With DFT (r2SCAN), we obtain for O8TiVW2 (Imm2) (remark: doubtful: it includes the strain energy of another functional's geometry) a formation energy of -2.49 eV atom⁻¹.
Calculations on Ga2Hf2Pt (C2/m) with hybrid DFT (HSE06) (remark: doubtful: it includes the strain energy of another functional's geometry) yield a formation energy of -0.82 eV atom⁻¹.
Calculations on As2BaNa4 (R-3m) with DFT (r2SCAN) yield a formation energy of -0.76 eV atom⁻¹.
Calculations on AgCuLa (C2/m) with hybrid DFT (HSE06) (remark: doubtful: it includes the strain energy of another functional's geometry) yield a formation energy of -0.24 eV atom⁻¹.
With BEEF-vdW, we obtain for Ag5HfMg4 (P4/mmm) (remark: doubtful: it includes the strain energy of another functional's geometry) a formation energy of -0.14 eV atom⁻¹.
Calculations on Ge2PtRh (Pmn2_1) with hybrid DFT (HSE06) (remark: doubtful: it includes the strain energy of another functional's geometry) yield a formation energy of -0.73 eV atom⁻¹.
Calculations on Bi2CaCdN2Sr4 (P4/mmm) with rev-vdW-DF2 (remark: doubtful: it includes the strain energy of another functional's geometry) yield a formation energy of -0.89 eV atom⁻¹.
With DFT-LDA, we obtain for Ag2V3S6Te (P-62m) (remark: doubtful: it includes the strain energy of another functional's geometry) a formation energy of -0.93 eV atom⁻¹.